{"compound": "O-site F dopant in low-density a-InGaZnO4 (4.75 g/cc)", "system": "at an O site originally bonded to Ga at 1.84 Å, Ga at 2.02 Å, In at 2.25 Å, Zn at 2.35 Å", "method": "DD-PBE0", "remark": "a learned potential made the glass; not checked against measurements; one site in one model; includes a lasting rearrangement of the glass", "(+1/-1) charge transition level below the CBM [eV]": 0.10}